Computed values

When MgY₂Te₄ [P6̄m2] (+2% biaxial strain in the (0001) plane, other dimensions held) is calculated with r2SCAN, the calculated smallest direct gap is 1.433 eV.
When Au₃Al [Pm3̄m] (on the lattice of Au3Mg) is calculated with PBE, the bulk modulus is 112 GPa.